Computed values

transition-state theory on optB88-vdW//r2SCAN+rVV10 (no better than guessing on published processes) predicts that the initial uptake of tricarbonyl(2,3-dimethylbutadiene)ruthenium with no inhibitor on bare W(110) versus methylated amorphous SiO2 (SiOCH model) with 2.8 Si-CH3 per nm² and 1.4 OH per nm² (precursor at 10 Pa) (remark: r2SCAN+rVV10 missed its lab check on sticking probabilities; first steps on ideal surfaces, not a film's selectivity; one patch of a glass that a learned potential made; the slab may have a lower form; this approach missed its lab check on selectivity; uptake on SiOCH may be too low; uptake on W(110) may be too high) has a log10 of the uptake rate on W(110) over that on SiOCH (150 °C) of 10.5.